DFT results

1. TS for F penetration into the Al/Sc-terminated Al3Sc(111) surface, F coverage 1.1 atoms/nm², between the most stable surface site and the most stable subsurface site up to 2.15 Å deep: rev-vdW-DF2 maximum atomic displacement d_max in the host 0.69 angstrom, host-lattice strain energy 0.74 eV
2. the transition state for diffusion of N into the Ir(111) surface, the most weakly bound atom of an adsorbed layer of 5.2 N atoms/nm² (3 per cell), with the others left on the surface, between its most stable site on the surface and that up to 2.15 Å deep: rev-vdW-DF2 largest shift in a host atom's position caused by all nitrogen atoms in the cell 0.57 angstrom, lattice distortion energy of the host per cell, induced by all N atoms together 2.31 eV
3. surface-bound atomic nitrogen on rhodium (110), 1.6 N/nm², most stable site: rev-vdW-DF2 maximum atomic displacement d_max in the host 0.09 angstrom, host-lattice strain energy 0.12 eV
4. subsurface interstitial N under the Si-terminated C54-TiSi2(111) surface, axes a < b < c, the most weakly bound atom of an adsorbed layer of 4.4 N atoms/nm² (3 per cell), with the others left on the surface, most stable site 2.15 to 4.3 Å deep: rev-vdW-DF2 (remark: the clean surface is partly reconstructed) largest shift in a host atom's position caused by all nitrogen atoms in the cell 0.63 angstrom, lattice distortion energy of the host per cell, induced by all N atoms together 1.65 eV
5. atomic H on the stepped Mo(321) surface, 14.4 H/nm² adlayer (8 per cell), weakest-bound atom in its most stable position, in the presence of the other adatoms: rev-vdW-DF2 largest shift in a host atom's position caused by all hydrogen atoms in the cell 0.17 angstrom, lattice distortion energy of the host per cell, induced by all H atoms together 0.32 eV
6. C absorbed interstitially just under the Si-terminated NbSi2(10-12) surface, 1.0 C atoms/nm², lowest-energy site within 2.15 Å below the surface: rev-vdW-DF2 (remark: a host atom moved far off its site) maximum atomic displacement d_max in the host 1.22 angstrom, host-lattice strain energy 1.54 eV
7. TS for inward diffusion of H at Si-terminated NiSi2(111), 5 H adatoms per cell (9.8 per nm²), the least tightly bound one between its lowest-energy adsorbed and absorbed (up to 2.58 Å deep) states, the rest staying on the surface: rev-vdW-DF2 largest shift in a host atom's position caused by all hydrogen atoms in the cell 0.37 angstrom, lattice distortion energy of the host per cell, induced by all H atoms together 0.64 eV
8. the transition state for diffusion of B into the Co/Si-terminated CoSi(100) surface, 1.3 B atoms/nm², between its most stable site on the surface and that up to 2.15 Å deep: rev-vdW-DF2 maximum atomic displacement d_max in the host 0.96 angstrom, host-lattice strain energy 1.91 eV
9. subsurface interstitial H under the ferromagnetic Co(0001) surface, 2.1 H/nm², most stable site at a depth of 2.15–4.3 Å: rev-vdW-DF2 maximum atomic displacement d_max in the host 0.04 angstrom, host-lattice strain energy 0.06 eV
10. transition state for H diffusion into W(110), between the most stable absorbed states of H at depths ≤ 2.15 Å and 2.15–4.3 Å, at 1.8 atoms/nm²: rev-vdW-DF2 maximum atomic displacement d_max in the host 0.11 angstrom, host-lattice strain energy 0.29 eV
11. TS for H penetration into the Al/Rh-terminated RhAl(110) surface, between the most stable absorbed states of H at depths ≤ 2.15 Å and 2.15–4.3 Å, at 1.3 atoms/nm²: rev-vdW-DF2 maximum atomic displacement d_max in the host 0.21 angstrom, host-lattice strain energy 0.38 eV
12. subsurface interstitial C under the Ta(110) surface, 1.6 C atoms/nm², most stable site up to 2.15 Å deep: rev-vdW-DF2 maximum atomic displacement d_max in the host 0.62 angstrom, host-lattice strain energy 1.15 eV
13. interstitial C in the Pd(111) subsurface, 1.7 C atoms/nm², lowest-energy site within 2.15 Å below the surface: rev-vdW-DF2 maximum atomic displacement d_max in the host 0.19 angstrom, host-lattice strain energy 0.24 eV
14. subsurface interstitial O under the ferromagnetic Ni(111) surface, 2.1 O atoms/nm², most stable site up to 2.15 Å deep: rev-vdW-DF2 maximum atomic displacement d_max in the host 0.30 angstrom, host-lattice strain energy 0.96 eV
15. atomic Cl on the Si-terminated tetragonal WSi2(112) surface, 1.2 Cl/nm², most stable site: rev-vdW-DF2 maximum atomic displacement d_max in the host 0.25 angstrom, host-lattice strain energy 0.03 eV
16. TS for H penetration into the Al/Ir-terminated IrAl(110) surface, 5 H adatoms per cell (9.8 per nm²), the least tightly bound one between its lowest-energy adsorbed and absorbed (up to 2.15 Å deep) states, the rest staying on the surface: rev-vdW-DF2 (remark: the saddle leads to a state with another adatom moved) largest shift in a host atom's position caused by all hydrogen atoms in the cell 0.32 angstrom, lattice distortion energy of the host per cell, induced by all H atoms together 0.53 eV
17. F absorbed interstitially just under the Si-terminated TaSi2(10-12) surface, 1.0 F/nm², most stable site at a depth of 2.15–4.3 Å: rev-vdW-DF2 (remark: a host atom moved far off its site) maximum atomic displacement d_max in the host 1.22 angstrom, host-lattice strain energy 1.76 eV
18. subsurface interstitial B under the Ru(0001) surface, 1.7 B atoms/nm², most stable site 2.15 to 4.3 Å deep: rev-vdW-DF2 maximum atomic displacement d_max in the host 0.15 angstrom, host-lattice strain energy 0.98 eV
19. O absorbed interstitially just under the Al-terminated Al3Ta(110) surface, 1.4 O atoms/nm², lowest-energy site within 2.15 Å below the surface: rev-vdW-DF2 maximum atomic displacement d_max in the host 0.18 angstrom, host-lattice strain energy 0.57 eV
20. transition state for diffusion of O into the Ru/Si-terminated CsCl-type RuSi(110) surface, between the most stable absorbed states of O at depths ≤ 2.15 Å and 2.15–4.3 Å, at 1.4 atoms/nm²: rev-vdW-DF2 maximum atomic displacement d_max in the host 0.77 angstrom, host-lattice strain energy 2.63 eV
21. TS for C penetration into the Al/Ni-terminated NiAl(110) surface, between the most stable absorbed states of C at depths ≤ 2.15 Å and 2.15–4.3 Å, at 1.4 atoms/nm²: rev-vdW-DF2 (remark: a whole plane shifted sideways, so it may depend on the slab's size) maximum atomic displacement d_max in the host 0.49 angstrom, host-lattice strain energy 1.40 eV
22. transition state for diffusion of H into the Ni-terminated δ-Ni2Si(100) surface, axes b < a < c, 1.9 H atoms/nm², between its most stable site on the surface and that up to 2.15 Å deep: rev-vdW-DF2 maximum atomic displacement d_max in the host 0.52 angstrom, host-lattice strain energy 0.17 eV
23. the transition state for diffusion of H into the Si-terminated Mo3Si(110) surface, 1.5 H atoms/nm², between its most stable site up to 2.15 Å deep and that 2.15 to 4.3 Å deep: rev-vdW-DF2 maximum atomic displacement d_max in the host 0.22 angstrom, host-lattice strain energy 0.32 eV
24. transition state for H diffusion into Cu(100), H coverage 1.7 atoms/nm², between the most stable surface site and the most stable subsurface site up to 2.15 Å deep: rev-vdW-DF2 maximum atomic displacement d_max in the host 0.37 angstrom, host-lattice strain energy 0.25 eV